SevenNet-0+D3(BJ) (machine-learned potential) gives RbNaCdS₂ (space group I4̄m2) a cell volume per atom of 25.8 Å³ per atom.